First-principles data

Crystal; Space group; Case; Functional; Remark; Result
alpha-quartz germanium dioxide; -; tin on the germanium site; DD-RSH-CAM; the host's gap may be too wide; "E(0/1+) - E_VBM 2.12 eV; E_CBM - E(0/1+) 6.54 eV"
molybdenite (molybdenum disulfide); P63/mmc; hydrogen interstitial; r2SCAN+rVV10 with HSE06 band edges; "a charge may not be stable; not checked against measurements"; "E(0/1+) - E_VBM 0.99 eV; E_CBM - E(0/1+) 0.49 eV; E(1−/0) - E_VBM 1.16 eV; E_CBM - E(1−/0) 0.32 eV"
In4AsP3; P-43m; interstitial F, an ordered alloy; r2SCAN+rVV10 with HSE06 band edges + a hydrogenic model with r2SCAN's band mass; a lower state may be missing; "E(1−/0) - E_VBM 0.04 eV; E_CBM - E(1−/0) 1.11 eV"
zinc-blende GeSi; -; iron on the germanium site; HSE; "less sure for a partly filled d or f shell; this method missed its lab check"; "E(1−/0) - E_VBM 0.65 eV; E_CBM - E(1−/0) 0.44 eV"
tantalum(V) nitride; Cmcm; ruthenium on the tantalum site, 8f position, CN = 6 (N), average neighbour distance 2.09 Å; r2SCAN with HSE06 band edges; less sure for a partly filled d or f shell; "E(1+/3+) - E_VBM 0.67 eV; E_CBM - E(1+/3+) 1.61 eV; E(0/1+) - E_VBM 0.80 eV; E_CBM - E(0/1+) 1.47 eV"
2H-tungsten diselenide; P63/mmc; boron interstitial; DD-RSH-CAM; "a lower state may be missing; a charge may not be stable; this method missed its lab check"; "E(0/1+) - E_VBM 0.58 eV; E_CBM - E(0/1+) 0.93 eV; E(1−/0) - E_VBM 0.80 eV; E_CBM - E(1−/0) 0.71 eV"
germanium; -; lattice vacancy, lowest formation energy configuration for each q; r²SCAN; the spin is unsure; "E(2−/1−) - E_VBM 0.28 eV; pressure coefficient of the (-1/-2) charge transition level with respect to the valence band edge -9 meV/GPa; pressure derivative of the (-1/-2) level depth below the conduction-band minimum 56 meV/GPa"
α-Ga2O3; R-3c; interstitial Cu; r2SCAN with HSE06 band edges; "a lower state may be missing; less sure for a partly filled d or f shell; the host's gap may be too narrow"; "E(1+/2+) - E_VBM 2.75 eV; E_CBM - E(1+/2+) 1.89 eV"